DFT results

HSE12+SOC gives stannite-type Cu₂HgGeS₄ (-1% biaxial strain in the (100) plane) a calculated band gap of 1.59 eV. Experiment gives unstrained Cu2HgGeS4 (high-temperature orthorhombic, Pmn21) a band gap of 1.6 eV.
HSE gives Co₅Ge (P-3m1) (at 2.5 GPa) a calculated band gap of 0.00 eV.
HSE gives KCaSbCl₆ (P312) a calculated band gap of 4.46 eV.
GGA-PBEsol predicts that Zr4Pt2NiPd (Pm) (-0.8% biaxial strain in the (001) plane) has a calculated band gap of 0.00 eV.
r2SCAN+SOC gives MgLa₂Li₃Al₄ (P-4m2) (on the lattice of MgLa2Zn3Al4) a calculated band gap of 0.00 eV.
GW (G₀W₀@r2SCAN) predicts that SnPbGe₄Si₁₀ (Amm2) has a calculated band gap of 0.88 eV.
HSE gives Cs3H2F (Cmcm) a calculated band gap of 3.67 eV.
HSE predicts that MnNi₆ (C2/m) has a calculated band gap of 0.00 eV.
GGA-PBEsol predicts that La₄CoBi₂ (I4/mmm) has a calculated band gap of 0.00 eV.
HSE06+D3 predicts that C6H4F4I2N2 (P-1) has a calculated band gap of 4.57 eV.
rMS-RPBEl gives Ta₅BSn₃ (P6₃/mcm) a calculated band gap of 0.00 eV.
HSE gives CeCu2Al3 (P6/mmm) a calculated band gap of 0.00 eV.